Crystal & System & Method & Result \\
\hline
transition-state structure for H diffusing into the Rh(100) slab & H overlayer of 15.5 nm⁻² (9/cell), least-bound adatom between its lowest-energy sites at depth ≤ 2.15 Å and at 2.15–4.3 Å, the rest remaining on the surface & rev-vdW-DF2 & height of H above the clean surface's top atoms -2.45 Å; distance from H to the nearest Rh 1.68 Å; distance from H to the nearest other H of the layer 3.99 Å; Bader charge of H -0.10 e \\
substitutional H at the Mo site 4.1 Å below the Si-terminated Mo3Si(110) surface & H sitting off-center within the vacancy, E_f of the vacancy included & rev-vdW-DF2 & height of H above the clean surface's top atoms -4.66 Å; displacement of H from the lattice site 1.35 Å; distance from H to the nearest Mo 1.88 Å; Bader charge of H -0.34 e; largest displacement of a host atom 0.30 Å \\
TiN(100) surface with one Ti atom 2.2 Å below it replaced by H & H sitting off-center within the vacancy, E_f of the vacancy included & rev-vdW-DF2 & height of H above the clean surface's top atoms -1.06 Å; displacement of H from the lattice site 1.14 Å; distance from H to the nearest N 1.05 Å; Bader charge of H 0.42 e; largest displacement of a host atom 0.06 Å \\
subsurface interstitial H under the Mo/Si-terminated tetragonal MoSi2(110) surface & 1.9 H atoms/nm², most stable site up to 2.15 Å deep & rev-vdW-DF2 & height of H above the clean surface's top atoms -0.70 Å; distance from H to the nearest Si 1.72 Å; distance from H to the nearest Mo 1.75 Å; Bader charge of H -0.60 e \\